Compound, System, Method, Remark, Result
acac ligand transfer from adsorbed Ru(acac)2 to the Ru(10-15) surface leaving adsorbed Ru(acac), acac: acetylacetonate, rev-vdW-DF2, this method puts whole depositions too far uphill, "energy change of the surface reaction, each species adsorbed on its own -0.56 eV"
"detachment of acac from SiH3 in SiH3OC(CH3)(CHC(CH3)(O))* on Mo(111), with both fragments remaining adsorbed", acac: acetylacetonate, r2SCAN+rVV10//rev-vdW-DF2, "not checked against measurements; a lower, chelated state may have been missed", "energy change of the surface reaction, each species adsorbed on its own -2.00 eV"
α-cristobalite SiO2(101) (Si-H coverage 4.9 nm⁻²), "reaction Si-H* + HfCl4 → Si-Cl* + HfHCl3, supercell area of 1.63 nm²", rev-vdW-DF2//r2SCAN+rVV10, not checked against measurements, E(adsorbed products) − E(separated reactants) 0.71 eV; energy of the separated products relative to the separated reactants 1.07 eV; by-product desorption energy 0.36 eV
reaction Rh(cod)(Cp)* + H* → Rh(cod)* + CpH* on Rh(211), "cod: 1,5-cyclooctadiene", r2SCAN+rVV10//rev-vdW-DF2, this method puts whole depositions too far uphill; the slab's lower magnetic state isn't used, "energy change of the surface reaction, each species adsorbed on its own -1.26 eV"